First-principles data

Bi₆La₃SbAs₂ (space group C2/m, monoclinic), (010)-plane biaxial strain: +1%; r2SCAN meta-GGA; volume: 29.6 Å³/atom
ZnPtSr₂ (space group R3m, rhombohedral); MS1; volume: 33.3 Å³/atom